Relaxed structures from a DFT study of Bi on Si's site next to Pt on Si's site in Si (Fd-3m)

They can include metastable forms and reference structures, such as a clean host or a free molecule. Learned potentials proposed many of the starting structures, and made any amorphous part.

A periodic cell (BiPtSi214, charge -1), relaxed in HSE06:
216
Lattice="16.3327 0 0 0 0 16.3327 0 -16.3327 0" pbc="T T T"
Si 3.337 -12.995 0.649
Pt 0.449 -15.882 0.665
Si 11.605 -15.652 0.674
Si 6.108 -15.647 0.685
Si 14.401 -13.034 0.708
Si 8.853 -12.931 0.683
Si 0.686 -10.224 0.685
Si 6.093 -10.24 0.679
Si 11.598 -10.242 0.688
Si 3.401 -7.48 0.683
Si 8.802 -7.531 0.68
Si 14.29 -7.481 0.679
Si 11.428 -4.904 0.731
Si 0.681 -4.729 0.674
Si 6.091 -4.735 0.688
Si 8.851 -2.043 0.679
Si 3.298 -1.932 0.708
Si 15.017 -1.317 1.052
Si 4.746 -14.279 2.043
Si 10.228 -14.295 2.034
Si 2.054 -11.586 2.043
Si 7.488 -11.568 2.042
Si 12.985 -11.628 2.036
Si 10.221 -8.859 2.038
Si 4.765 -8.845 2.042
Si 15.655 -8.849 2.034
Si 2.037 -6.105 2.034
Si 7.473 -6.112 2.037
Si 4.705 -3.347 2.036
Si 7.483 -0.677 2.034
Si 12.92 -6.133 2.051
Si 10.2 -3.412 2.051
Si 15.756 -3.307 2.08
Si 13.027 -0.576 2.079
Si 15.78 -14.4 2.16
Si 1.931 -0.554 2.159
Si 14.299 -4.698 3.348
Si 11.635 -2.034 3.348
Si 8.856 -15.652 3.389
Si 3.414 -15.625 3.443
Si 0.707 -12.917 3.445
Si 6.124 -12.929 3.396
Si 11.582 -12.934 3.41
Si 3.404 -10.208 3.397
Si 8.85 -10.205 3.401
Si 14.302 -10.22 3.397
Si 0.68 -7.477 3.389
Si 6.127 -7.483 3.401
Si 11.578 -7.499 3.412
Si 3.399 -4.751 3.41
Si 8.834 -4.754 3.412
Si 6.113 -2.031 3.397
Si 14.289 -15.572 3.53
Si 0.76 -2.045 3.531
Si 15.648 -6.091 4.722
Si 10.241 -0.685 4.722
Si 2.063 -14.269 4.81
Si 7.491 -14.29 4.753
Si 12.909 -14.243 4.848
Si 4.769 -11.563 4.764
Si 10.211 -11.567 4.758
Si 15.658 -11.56 4.779
Si 12.933 -8.863 4.762
Si 2.042 -8.842 4.753
Si 7.49 -8.843 4.762
Si 4.766 -6.121 4.758
Si 10.206 -6.126 4.756
Si 2.089 -3.424 4.848
Si 7.469 -3.399 4.762
Si 12.942 -3.391 4.758
Si 4.771 -0.674 4.778
Si 15.651 -0.682 4.812
Si 11.552 -15.656 6.14
Si 0.689 -15.644 6.149
Si 6.134 -15.645 6.123
Si 8.848 -12.929 6.117
Si 0.687 -10.198 6.124
Si 6.129 -10.204 6.125
Si 11.57 -10.209 6.126
Si 3.403 -7.485 6.117
Si 8.849 -7.483 6.124
Si 14.296 -7.47 6.092
Si 0.677 -4.781 6.141
Si 6.123 -4.762 6.126
Si 11.571 -4.762 6.107
Si 8.862 -2.037 6.091
Si 14.288 -2.044 6.15
Si 3.422 -12.911 6.153
Si 14.296 -12.896 6.164
Si 3.437 -2.036 6.164
Si 4.78 -14.285 7.496
Si 10.19 -14.294 7.491
Si 15.656 -14.281 7.501
Si 2.047 -11.553 7.496
Si 7.49 -11.569 7.484
Si 12.927 -11.548 7.504
Si 4.764 -8.843 7.484
Si 10.208 -8.847 7.485
Si 15.652 -8.834 7.462
Si 2.039 -6.142 7.491
Si 7.486 -6.124 7.485
Si 12.929 -6.127 7.467
Si 4.785 -3.406 7.504
Si 10.205 -3.403 7.467
Si 15.651 -3.413 7.496
Si 2.052 -0.676 7.501
Si 7.498 -0.68 7.462
Si 12.919 -0.682 7.496
Si 8.822 -15.65 8.842
Si 14.287 -15.648 8.846
Si 11.561 -12.924 8.836
Si 8.848 -10.208 8.847
Si 14.293 -10.184 8.838
Si 0.682 -7.511 8.842
Si 6.125 -7.485 8.847
Si 11.572 -7.484 8.841
Si 3.409 -4.771 8.836
Si 8.848 -4.761 8.841
Si 14.286 -4.78 8.843
Si 0.684 -2.046 8.846
Si 6.149 -2.039 8.838
Si 11.552 -2.046 8.843
Si 3.414 -15.645 8.853
Si 0.687 -12.919 8.853
Si 6.134 -12.926 8.858
Si 3.407 -10.198 8.858
Si 2.048 -14.285 10.209
Si 7.481 -14.293 10.224
Si 12.922 -14.277 10.19
Si 4.766 -11.567 10.212
Si 10.203 -11.574 10.21
Si 15.653 -11.546 10.195
Si 2.039 -8.852 10.224
Si 7.484 -8.849 10.208
Si 12.927 -8.849 10.205
Si 15.646 -6.161 10.187
Si 4.759 -6.129 10.21
Si 10.207 -6.126 10.202
Si 2.056 -3.411 10.19
Si 7.483 -3.405 10.205
Si 12.918 -3.415 10.193
Si 4.786 -0.679 10.194
Si 10.171 -0.687 10.187
Si 15.649 -0.683 10.198
Si 11.525 -15.635 11.508
Si 14.29 -12.91 11.541
Si 0.698 -4.808 11.508
Si 14.28 -2.053 11.542
Si 3.423 -2.042 11.54
Si 0.68 -15.653 11.554
Si 6.115 -15.65 11.584
Si 3.405 -12.927 11.574
Si 8.846 -12.931 11.579
Si 0.682 -10.218 11.584
Si 6.125 -10.207 11.575
Si 11.568 -10.214 11.567
Si 3.402 -7.487 11.579
Si 8.845 -7.487 11.566
Si 14.289 -7.508 11.571
Si 6.119 -4.765 11.566
Si 11.564 -4.769 11.569
Si 8.825 -2.044 11.571
Si 15.665 -3.462 12.833
Si 12.871 -0.667 12.834
Si 4.742 -14.298 12.946
Si 10.211 -14.292 12.935
Si 15.653 -14.265 12.892
Si 2.035 -11.59 12.945
Si 7.478 -11.575 12.937
Si 12.936 -11.569 12.928
Si 4.758 -8.854 12.937
Si 10.202 -8.857 12.926
Si 15.654 -8.858 12.946
Si 12.917 -6.152 12.918
Si 2.04 -6.122 12.935
Si 7.476 -6.131 12.926
Si 4.764 -3.397 12.928
Si 10.18 -3.415 12.918
Si 2.068 -0.68 12.892
Si 7.474 -0.678 12.947
Si 0.711 -2.119 14.149
Si 14.215 -15.623 14.15
Si 14.357 -4.841 14.206
Si 11.491 -1.975 14.206
Si 3.35 -15.628 14.311
Si 8.832 -15.635 14.301
Si 0.704 -12.982 14.311
Si 6.107 -12.93 14.296
Si 11.588 -12.936 14.297
Si 3.402 -10.225 14.296
Si 8.843 -10.216 14.295
Si 14.302 -10.232 14.309
Si 0.698 -7.5 14.301
Si 6.117 -7.49 14.295
Si 11.561 -7.508 14.295
Si 8.824 -4.771 14.295
Si 3.397 -4.745 14.296
Si 6.101 -2.03 14.309
Si 15.611 -0.724 15.276
Si 12.968 -14.299 15.646
Si 10.139 -6.193 15.639
Si 2.034 -3.366 15.646
Si 7.471 -14.281 15.66
Si 4.724 -11.608 15.667
Si 10.217 -11.575 15.651
Si 15.675 -11.608 15.658
Si 2.052 -8.862 15.66
Si 7.449 -8.884 15.655
Si 12.936 -8.861 15.657
Si 4.757 -6.116 15.651
Si 15.674 -6.134 15.652
Si 7.471 -3.396 15.657
Si 4.724 -0.658 15.658
Si 10.199 -0.659 15.652
Si 1.898 -14.433 15.755
Bi 13.111 -3.221 15.894

A periodic cell (BiPtSi214, net moment 1 μB), relaxed in HSE06:
216
Lattice="16.3327 0 0 0 0 16.3327 0 -16.3327 0" pbc="T T T"
Si 11.573 -15.651 0.685
Si 0.676 -15.647 0.689
Si 6.132 -15.647 0.677
Si 3.403 -12.924 0.677
Si 8.864 -12.932 0.679
Si 14.291 -12.932 0.685
Si 0.682 -10.199 0.683
Si 6.129 -10.207 0.68
Si 11.574 -10.221 0.679
Si 3.404 -7.481 0.682
Si 8.847 -7.489 0.681
Si 14.287 -7.488 0.68
Si 0.673 -4.751 0.693
Si 6.121 -4.764 0.683
Si 11.566 -4.765 0.681
Si 3.389 -2.035 0.693
Si 8.842 -2.043 0.686
Si 14.286 -2.037 0.69
Si 4.766 -14.286 2.033
Si 2.043 -11.565 2.04
Si 7.496 -11.569 2.033
Si 10.212 -8.853 2.034
Si 4.766 -8.844 2.04
Si 15.653 -8.837 2.033
Si 2.041 -6.117 2.04
Si 7.485 -6.126 2.041
Si 12.929 -6.119 2.044
Si 4.757 -3.401 2.04
Si 10.209 -3.404 2.044
Si 7.479 -0.68 2.032
Si 10.218 -14.289 2.051
Si 15.648 -14.289 2.054
Si 12.931 -11.576 2.051
Si 15.647 -3.388 2.061
Si 2.028 -0.674 2.06
Si 12.93 -0.675 2.055
Si 8.83 -15.65 3.384
Si 3.405 -15.641 3.399
Si 14.286 -15.645 3.424
Si 0.682 -12.921 3.404
Si 6.127 -12.925 3.39
Si 11.584 -12.943 3.428
Si 3.403 -10.203 3.4
Si 8.853 -10.21 3.398
Si 14.294 -10.192 3.387
Si 0.679 -7.481 3.393
Si 6.125 -7.484 3.403
Si 11.568 -7.487 3.395
Si 3.397 -4.757 3.403
Si 8.845 -4.764 3.401
Si 14.28 -4.748 3.417
Si 0.658 -2.018 3.438
Si 6.124 -2.041 3.391
Si 11.562 -2.038 3.408
Si 15.653 -11.542 4.743
Si 4.774 -0.674 4.746
Si 10.174 -0.681 4.739
Si 2.047 -14.28 4.766
Si 7.48 -14.287 4.752
Si 12.94 -14.3 4.811
Si 4.773 -11.562 4.753
Si 10.211 -11.57 4.764
Si 2.042 -8.836 4.756
Si 7.491 -8.847 4.757
Si 12.93 -8.844 4.756
Si 4.759 -6.119 4.759
Si 10.209 -6.129 4.756
Si 15.646 -6.13 4.751
Si 2.035 -3.394 4.765
Si 7.476 -3.404 4.756
Si 12.925 -3.376 4.794
Si 15.631 -0.652 4.819
Si 11.517 -15.673 6.117
Si 6.126 -15.649 6.118
Si 3.417 -12.917 6.119
Si 8.833 -12.925 6.114
Si 14.324 -12.899 6.126
Si 0.688 -10.196 6.117
Si 6.127 -10.2 6.119
Si 11.572 -10.204 6.119
Si 3.401 -7.477 6.121
Si 8.848 -7.487 6.121
Si 14.29 -7.486 6.121
Si 0.671 -4.774 6.107
Si 6.121 -4.765 6.121
Si 11.561 -4.769 6.124
Si 3.423 -2.036 6.103
Si 8.833 -2.048 6.117
Si 0.673 -15.603 6.156
Si 14.241 -1.981 6.199
Si 4.771 -14.284 7.481
Si 10.181 -14.291 7.468
Si 15.77 -14.106 7.529
Si 7.483 -11.563 7.479
Si 12.936 -11.561 7.472
Si 2.115 -11.497 7.472
Si 4.782 -8.823 7.478
Si 10.21 -8.847 7.48
Si 15.654 -8.845 7.481
Si 2.036 -6.121 7.484
Si 7.469 -6.142 7.478
Si 12.926 -6.128 7.483
Si 10.138 -3.468 7.474
Si 4.765 -3.401 7.483
Si 15.627 -3.422 7.457
Si 2.078 -0.657 7.45
Si 7.48 -0.683 7.481
Si 12.716 -0.725 7.578
Pt 14.157 -15.485 8.453
Si 0.828 -2.179 8.718
Si 8.838 -15.655 8.843
Si 6.131 -12.925 8.846
Si 11.557 -12.929 8.808
Si 3.446 -10.163 8.849
Si 8.851 -10.211 8.839
Si 14.295 -10.207 8.842
Si 0.681 -7.487 8.845
Si 6.137 -7.495 8.847
Si 11.569 -7.492 8.847
Si 3.43 -4.79 8.842
Si 6.126 -2.045 8.846
Si 3.421 -15.648 8.852
Si 0.796 -12.814 8.856
Si 8.807 -4.803 8.851
Si 14.288 -4.774 8.853
Si 11.445 -2.143 8.864
Si 12.932 -14.357 10.062
Bi 15.606 -0.607 10.133
Si 7.486 -14.292 10.207
Si 2.107 -14.234 10.205
Si 10.21 -11.573 10.197
Si 15.669 -11.556 10.203
Si 4.789 -11.546 10.207
Si 7.497 -8.854 10.205
Si 12.934 -8.851 10.206
Si 2.046 -8.842 10.209
Si 4.779 -6.144 10.211
Si 10.191 -6.148 10.207
Si 15.649 -6.135 10.21
Si 12.874 -3.456 10.204
Si 2.088 -3.445 10.224
Si 7.475 -3.413 10.211
Si 4.777 -0.678 10.21
Si 10.17 -0.704 10.214
Si 11.584 -15.668 11.508
Si 14.294 -12.987 11.48
Si 6.13 -15.649 11.577
Si 3.446 -12.896 11.585
Si 8.856 -12.935 11.562
Si 0.682 -10.198 11.576
Si 6.143 -10.203 11.574
Si 11.576 -10.222 11.559
Si 3.404 -7.486 11.573
Si 8.847 -7.503 11.574
Si 14.289 -7.492 11.574
Si 0.678 -4.774 11.568
Si 6.122 -4.771 11.575
Si 11.539 -4.801 11.585
Si 8.822 -2.052 11.585
Si 3.418 -2.039 11.57
Si 0.828 -15.516 11.692
Si 14.161 -2.169 11.681
Si 4.779 -14.286 12.942
Si 10.228 -14.306 12.902
Si 15.644 -14.253 12.947
Si 2.046 -11.56 12.934
Si 7.499 -11.573 12.929
Si 12.948 -11.607 12.886
Si 10.216 -8.861 12.929
Si 4.769 -8.847 12.93
Si 15.655 -8.844 12.938
Si 2.043 -6.126 12.937
Si 7.488 -6.132 12.931
Si 12.927 -6.138 12.941
Si 4.766 -3.406 12.939
Si 10.198 -3.408 12.936
Si 7.477 -0.684 12.945
Si 15.657 -3.436 12.96
Si 2.085 -0.687 12.967
Si 12.888 -0.674 12.952
Si 8.859 -15.654 14.282
Si 14.294 -15.656 14.286
Si 3.427 -15.645 14.318
Si 0.68 -12.907 14.308
Si 6.141 -12.927 14.298
Si 11.581 -12.943 14.269
Si 3.408 -10.203 14.294
Si 8.855 -10.214 14.292
Si 14.291 -10.228 14.272
Si 0.68 -7.482 14.301
Si 6.126 -7.487 14.293
Si 11.568 -7.501 14.297
Si 3.398 -4.76 14.298
Si 8.843 -4.771 14.297
Si 14.285 -4.783 14.314
Si 0.674 -2.034 14.296
Si 6.119 -2.043 14.306
Si 11.546 -2.044 14.311
Si 12.934 -14.293 15.649
Si 10.222 -11.579 15.64
Si 12.933 -8.864 15.647
Si 7.49 -8.85 15.65
Si 2.037 -14.288 15.657
Si 7.503 -14.292 15.65
Si 4.769 -11.567 15.651
Si 15.65 -11.558 15.664
Si 2.046 -8.843 15.655
Si 4.764 -6.124 15.653
Si 10.209 -6.131 15.653
Si 15.653 -6.128 15.67
Si 2.035 -3.397 15.657
Si 7.485 -3.406 15.657
Si 12.928 -3.4 15.659
Si 4.768 -0.681 15.674
Si 10.199 -0.678 15.667
Si 15.648 -0.676 15.66

A periodic cell (BiPtSi214, charge +1), relaxed in HSE06:
216
Lattice="16.3327 0 0 0 0 16.3327 0 -16.3327 0" pbc="T T T"
Si 0.681 -15.649 0.684
Si 6.14 -15.646 0.695
Si 11.565 -15.647 0.675
Si 3.397 -12.929 0.68
Si 8.84 -12.923 0.665
Si 14.286 -12.926 0.675
Si 0.678 -10.207 0.686
Si 6.121 -10.206 0.676
Si 11.562 -10.201 0.665
Si 3.403 -7.487 0.682
Si 8.845 -7.481 0.676
Si 14.285 -7.501 0.695
Si 0.682 -4.772 0.694
Si 6.127 -4.764 0.682
Si 11.568 -4.758 0.68
Si 3.411 -2.043 0.694
Si 8.846 -2.039 0.686
Si 14.288 -2.042 0.684
Si 4.75 -14.29 2.045
Si 10.195 -14.283 2.024
Si 15.647 -14.287 2.036
Si 2.038 -11.572 2.043
Si 7.479 -11.566 2.034
Si 12.922 -11.556 2.024
Si 4.762 -8.847 2.042
Si 10.205 -8.84 2.034
Si 15.651 -8.848 2.042
Si 2.046 -6.13 2.05
Si 7.486 -6.122 2.042
Si 12.929 -6.111 2.045
Si 4.769 -3.406 2.05
Si 10.211 -3.399 2.044
Si 15.651 -3.401 2.044
Si 2.041 -0.679 2.044
Si 7.488 -0.679 2.043
Si 12.926 -0.675 2.036
Si 3.384 -15.651 3.416
Si 8.831 -15.638 3.386
Si 14.28 -15.641 3.394
Si 0.669 -12.929 3.403
Si 6.11 -12.923 3.395
Si 11.547 -12.908 3.371
Si 3.396 -10.207 3.401
Si 8.837 -10.197 3.392
Si 14.277 -10.19 3.385
Si 0.678 -7.492 3.401
Si 6.121 -7.481 3.4
Si 11.562 -7.47 3.395
Si 3.404 -4.765 3.407
Si 8.846 -4.756 3.401
Si 14.29 -4.745 3.416
Si 0.679 -2.04 3.4
Si 6.131 -2.039 3.401
Si 11.568 -2.03 3.404
Si 12.903 -14.264 4.721
Si 10.195 -11.556 4.75
Si 15.646 -11.536 4.73
Si 10.177 -0.673 4.733
Si 15.644 -0.672 4.75
Si 2.009 -14.289 4.787
Si 7.468 -14.283 4.751
Si 4.75 -11.568 4.762
Si 2.038 -8.849 4.766
Si 7.479 -8.84 4.76
Si 12.922 -8.829 4.75
Si 4.764 -6.124 4.767
Si 10.207 -6.111 4.762
Si 15.649 -6.131 4.753
Si 2.039 -3.4 4.761
Si 7.489 -3.399 4.766
Si 12.929 -3.37 4.787
Si 4.77 -0.677 4.753
Si 6.12 -15.647 6.12
Si 11.506 -15.6 6.061
Si 3.388 -12.934 6.128
Si 8.816 -12.908 6.102
Si 14.238 -12.862 6.058
Si 0.669 -10.208 6.123
Si 6.11 -10.201 6.117
Si 11.546 -10.176 6.102
Si 3.398 -7.486 6.123
Si 8.84 -7.47 6.117
Si 14.286 -7.481 6.12
Si 0.679 -4.777 6.106
Si 6.125 -4.758 6.123
Si 11.573 -4.749 6.128
Si 3.415 -2.039 6.106
Si 8.848 -2.03 6.123
Si 0.617 -15.657 6.16
Si 14.298 -1.98 6.16
Si 15.5 -14.234 7.431
Si 12.879 -0.531 7.435
Si 4.758 -14.29 7.484
Si 10.165 -14.264 7.458
Si 2.01 -11.592 7.483
Si 7.468 -11.556 7.477
Si 12.903 -11.525 7.458
Si 4.751 -8.851 7.484
Si 10.195 -8.829 7.477
Si 15.647 -8.841 7.481
Si 2.042 -6.126 7.487
Si 7.49 -6.111 7.484
Si 12.929 -6.119 7.484
Si 4.765 -3.402 7.487
Si 10.232 -3.37 7.484
Si 15.644 -3.424 7.465
Si 2.061 -0.671 7.465
Si 7.481 -0.675 7.481
Si 0.889 -2.251 8.734
Si 8.838 -15.641 8.835
Pt 14.268 -15.624 8.824
Si 6.12 -12.926 8.842
Si 11.502 -12.862 8.794
Si 3.385 -10.222 8.845
Si 8.829 -10.19 8.832
Si 14.28 -10.198 8.835
Si 0.682 -7.489 8.843
Si 6.14 -7.501 8.84
Si 11.565 -7.481 8.842
Si 3.462 -4.823 8.846
Si 8.861 -4.745 8.846
Si 6.128 -2.042 8.843
Si 3.41 -15.658 8.853
Si 0.618 -12.964 8.852
Si 14.298 -4.771 8.853
Si 11.605 -1.98 8.853
Si 12.875 -14.234 10.055
Si 2.061 -14.271 10.198
Si 7.481 -14.287 10.202
Si 4.77 -11.559 10.204
Si 15.644 -11.554 10.2
Si 10.175 -11.535 10.201
Si 2.041 -8.849 10.206
Si 7.487 -8.848 10.206
Si 12.925 -8.841 10.202
Si 4.801 -6.162 10.216
Si 10.197 -6.131 10.204
Si 15.655 -6.136 10.211
Si 2.136 -3.497 10.238
Si 7.489 -3.401 10.206
Si 12.91 -3.424 10.199
Si 4.775 -0.683 10.21
Si 10.195 -0.673 10.2
Bi 15.773 -0.809 10.328
Si 11.606 -15.657 11.505
Si 14.297 -12.964 11.506
Si 6.128 -15.649 11.569
Si 3.415 -12.912 11.566
Si 8.848 -12.929 11.557
Si 0.679 -10.205 11.567
Si 6.131 -10.207 11.566
Si 11.568 -10.208 11.557
Si 3.412 -7.5 11.57
Si 8.845 -7.492 11.566
Si 14.288 -7.489 11.57
Si 0.691 -4.794 11.579
Si 6.139 -4.772 11.57
Si 11.551 -4.777 11.567
Si 3.433 -2.052 11.578
Si 8.845 -2.04 11.567
Si 0.885 -15.542 11.773
Si 14.179 -2.251 11.777
Si 4.765 -14.292 12.929
Si 10.232 -14.29 12.897
Si 15.643 -14.271 12.948
Si 2.039 -11.567 12.927
Si 7.488 -11.572 12.926
Si 12.928 -11.592 12.897
Si 4.769 -8.855 12.933
Si 10.21 -8.849 12.926
Si 15.651 -8.849 12.929
Si 2.053 -6.145 12.941
Si 7.494 -6.13 12.934
Si 12.931 -6.126 12.93
Si 4.783 -3.414 12.941
Si 10.205 -3.4 12.927
Si 7.488 -0.679 12.929
Si 12.91 -0.671 12.949
Si 15.682 -3.497 13.024
Si 2.134 -0.711 13.022
Si 3.46 -15.652 14.348
Si 8.861 -15.651 14.272
Si 14.297 -15.658 14.297
Si 0.678 -12.912 14.303
Si 6.125 -12.929 14.285
Si 11.573 -12.934 14.276
Si 3.404 -10.213 14.292
Si 8.846 -10.207 14.283
Si 14.29 -10.222 14.273
Si 0.682 -7.5 14.3
Si 6.127 -7.487 14.291
Si 11.567 -7.486 14.286
Si 3.408 -4.769 14.296
Si 8.852 -4.765 14.292
Si 14.291 -4.823 14.35
Si 0.691 -2.052 14.321
Si 6.139 -2.043 14.299
Si 11.551 -2.039 14.303
Si 7.49 -14.29 15.638
Si 12.929 -14.29 15.646
Si 10.207 -11.568 15.638
Si 12.929 -8.851 15.639
Si 7.486 -8.847 15.65
Si 2.041 -14.292 15.653
Si 4.763 -11.573 15.651
Si 15.648 -11.559 15.657
Si 2.046 -8.856 15.657
Si 15.661 -6.162 15.689
Si 4.768 -6.129 15.656
Si 10.212 -6.124 15.651
Si 2.053 -3.414 15.671
Si 7.495 -3.406 15.657
Si 12.931 -3.402 15.653
Si 4.801 -0.689 15.689
Si 10.198 -0.677 15.658
Si 15.655 -0.683 15.663

A periodic cell (BiPtSi214, net moment 1 μB), relaxed in HSE06:
216
Lattice="16.3327 0 0 0 0 16.3327 0 -16.3327 0" pbc="T T T"
Pt 0.574 -15.761 0.647
Si 6.109 -15.644 0.686
Si 11.592 -15.639 0.676
Si 3.355 -12.978 0.663
Si 14.401 -13.027 0.708
Si 8.85 -12.927 0.683
Si 0.689 -10.224 0.686
Si 6.105 -10.228 0.682
Si 11.598 -10.241 0.69
Si 3.405 -7.483 0.683
Si 8.815 -7.518 0.687
Si 14.294 -7.493 0.68
Si 0.693 -4.74 0.677
Si 6.092 -4.734 0.69
Si 8.839 -2.039 0.68
Si 3.307 -1.931 0.709
Si 11.423 -4.91 0.806
Si 14.619 -1.713 0.815
Si 4.749 -14.283 2.049
Si 10.219 -14.288 2.04
Si 2.05 -11.584 2.048
Si 7.487 -11.566 2.044
Si 12.986 -11.624 2.036
Si 10.222 -8.861 2.04
Si 15.661 -8.853 2.04
Si 4.766 -8.846 2.044
Si 2.044 -6.114 2.04
Si 7.471 -6.111 2.04
Si 4.709 -3.346 2.037
Si 7.48 -0.672 2.04
Si 12.944 -6.153 2.077
Si 10.179 -3.389 2.077
Si 15.731 -3.351 2.077
Si 12.98 -0.602 2.077
Si 15.796 -14.379 2.151
Si 1.957 -0.534 2.153
Si 8.852 -15.649 3.396
Si 6.123 -12.927 3.4
Si 11.584 -12.933 3.407
Si 3.406 -10.21 3.4
Si 8.85 -10.206 3.404
Si 14.303 -10.22 3.401
Si 0.684 -7.481 3.396
Si 6.126 -7.483 3.404
Si 11.572 -7.507 3.423
Si 8.825 -4.761 3.423
Si 3.4 -4.749 3.407
Si 14.302 -4.723 3.384
Si 6.113 -2.03 3.402
Si 11.609 -2.031 3.384
Si 3.425 -15.624 3.463
Si 14.311 -15.608 3.485
Si 0.709 -12.911 3.461
Si 0.725 -2.02 3.485
Si 15.656 -6.108 4.745
Si 10.224 -0.677 4.745
Si 2.065 -14.268 4.817
Si 7.489 -14.287 4.758
Si 12.923 -14.266 4.811
Si 4.77 -11.563 4.768
Si 10.215 -11.567 4.759
Si 15.659 -11.554 4.789
Si 12.937 -8.866 4.768
Si 2.046 -8.844 4.758
Si 7.49 -8.842 4.764
Si 4.765 -6.118 4.759
Si 10.207 -6.126 4.764
Si 2.067 -3.41 4.811
Si 7.467 -3.396 4.768
Si 12.938 -3.394 4.769
Si 4.78 -0.674 4.79
Si 15.65 -0.683 4.814
Si 11.561 -15.651 6.136
Si 0.69 -15.643 6.149
Si 6.138 -15.643 6.133
Si 8.849 -12.927 6.118
Si 14.296 -12.912 6.148
Si 0.69 -10.195 6.133
Si 6.13 -10.203 6.126
Si 11.57 -10.211 6.128
Si 3.406 -7.483 6.118
Si 8.848 -7.485 6.128
Si 14.296 -7.48 6.106
Si 0.681 -4.772 6.136
Si 6.121 -4.763 6.129
Si 11.57 -4.763 6.117
Si 3.421 -2.036 6.148
Si 8.853 -2.037 6.107
Si 3.423 -12.909 6.158
Si 14.287 -2.045 6.153
Si 4.781 -14.284 7.5
Si 10.198 -14.289 7.487
Si 15.656 -14.282 7.499
Si 2.049 -11.552 7.5
Si 7.492 -11.566 7.485
Si 12.929 -11.559 7.493
Si 4.766 -8.841 7.485
Si 10.209 -8.847 7.486
Si 15.655 -8.837 7.475
Si 2.044 -6.134 7.487
Si 7.485 -6.124 7.486
Si 12.93 -6.13 7.473
Si 4.774 -3.404 7.494
Si 10.203 -3.402 7.473
Si 15.654 -3.412 7.496
Si 2.051 -0.677 7.499
Si 7.496 -0.678 7.476
Si 12.921 -0.679 7.496
Si 8.833 -15.646 8.841
Si 14.287 -15.647 8.846
Si 11.562 -12.92 8.837
Si 8.849 -10.206 8.849
Si 14.295 -10.198 8.837
Si 0.686 -7.499 8.841
Si 6.126 -7.484 8.849
Si 11.572 -7.486 8.843
Si 3.413 -4.771 8.837
Si 8.846 -4.761 8.843
Si 14.29 -4.779 8.842
Si 0.685 -2.045 8.846
Si 6.134 -2.038 8.837
Si 11.553 -2.043 8.842
Si 3.413 -15.646 8.852
Si 0.687 -12.92 8.852
Si 6.137 -12.923 8.858
Si 3.41 -10.195 8.858
Si 2.047 -14.285 10.206
Si 7.49 -14.289 10.219
Si 12.924 -14.273 10.188
Si 4.769 -11.563 10.212
Si 10.205 -11.569 10.212
Si 15.655 -11.554 10.2
Si 12.928 -8.858 10.199
Si 2.044 -8.843 10.219
Si 7.485 -8.847 10.209
Si 15.651 -6.152 10.191
Si 4.763 -6.127 10.212
Si 10.206 -6.127 10.203
Si 2.06 -3.408 10.188
Si 7.475 -3.405 10.199
Si 12.92 -3.413 10.187
Si 4.779 -0.678 10.2
Si 10.181 -0.682 10.191
Si 15.652 -0.68 10.197
Si 11.532 -15.625 11.513
Si 14.289 -12.915 11.548
Si 0.707 -4.8 11.514
Si 14.28 -2.053 11.536
Si 3.417 -2.043 11.548
Si 0.681 -15.652 11.554
Si 6.123 -15.647 11.573
Si 3.407 -12.926 11.568
Si 8.848 -12.926 11.58
Si 0.685 -10.21 11.574
Si 6.128 -10.205 11.576
Si 11.57 -10.212 11.57
Si 3.406 -7.484 11.58
Si 8.847 -7.486 11.569
Si 14.296 -7.516 11.558
Si 6.121 -4.763 11.57
Si 11.567 -4.766 11.563
Si 8.816 -2.036 11.558
Si 15.681 -3.437 12.834
Si 12.894 -0.652 12.832
Si 4.757 -14.29 12.931
Si 10.213 -14.286 12.938
Si 15.65 -14.276 12.897
Si 2.042 -11.576 12.931
Si 7.482 -11.57 12.939
Si 12.936 -11.57 12.93
Si 4.762 -8.851 12.939
Si 10.203 -8.854 12.929
Si 15.658 -8.86 12.942
Si 12.915 -6.167 12.901
Si 2.047 -6.12 12.938
Si 7.479 -6.129 12.929
Si 4.763 -3.397 12.931
Si 10.166 -3.418 12.901
Si 2.057 -0.682 12.897
Si 7.473 -0.675 12.942
Si 14.235 -15.638 14.189
Si 14.415 -4.891 14.16
Si 0.693 -2.095 14.19
Si 11.441 -1.918 14.16
Si 3.377 -15.64 14.285
Si 8.824 -15.625 14.295
Si 0.693 -12.957 14.286
Si 6.11 -12.926 14.295
Si 11.589 -12.933 14.301
Si 3.407 -10.223 14.296
Si 8.847 -10.213 14.298
Si 14.304 -10.23 14.306
Si 0.708 -7.509 14.295
Si 6.12 -7.486 14.298
Si 11.569 -7.507 14.298
Si 8.825 -4.764 14.298
Si 3.399 -4.743 14.302
Si 6.103 -2.029 14.306
Si 15.699 -0.63 15.395
Si 10.158 -6.175 15.64
Si 1.961 -14.373 15.679
Si 7.468 -14.275 15.661
Si 12.969 -14.296 15.652
Si 4.737 -11.595 15.666
Si 10.217 -11.574 15.654
Si 15.674 -11.602 15.659
Si 2.057 -8.865 15.662
Si 7.462 -8.87 15.655
Si 12.938 -8.865 15.657
Si 15.693 -6.154 15.664
Si 4.759 -6.115 15.654
Si 2.036 -3.363 15.652
Si 7.468 -3.395 15.657
Bi 12.996 -3.337 15.732
Si 4.732 -0.659 15.658
Si 10.179 -0.64 15.664
